First-principles data

an O vacancy in a stack of amorphous HfO2 between TiN(001) electrodes, 9.2 Å from the electrode's outer plane at interface 1, in the amorphous HfO2, at a site bonded to 3 Hf, 8.6×10¹³ per cm²
functional: HSE06 hybrid DFT
remark: one site in one model
q at EF of the electrode: 2 e
electron transfer to the electrode from the defect (QTAIM/Bader), number of electrons: 1.08
minimum Hf–Hf separation across the vacancy: 3.29 Å